At the HSEsol level, C₂H₄P₄ (Cc, No. 9) (pressurized to 3 GPa) shows a computed energy gap of 1.60 eV. At the hybrid DFT (HSE06) level, wurtzite ZnO (P63mc) (-2.4% biaxial strain in the (10-10) plane) shows a computed energy gap of 2.48 eV. Experimentally, unstrained ZnO (wurtzite, P63mc) has a band gap of 3.2 eV. According to hybrid DFT (HSE06), LaCuGe (P-6m2, No. 187) (+0.75% isotropic strain within the (0001) plane) has a computed energy gap of 0.00 eV. At the DFT (PBEsol) level, RbMoTeO₆ (P-31c, No. 163) shows a computed energy gap of 0.00 eV.